First-principles data

A neutral Au-on-Al antisite in MnAu2Al in P63/mmc (32-atom cell, from the pure elements) was studied in DFT (PBEsol) (remark: doubtful), where its E_form equals 1.3 eV.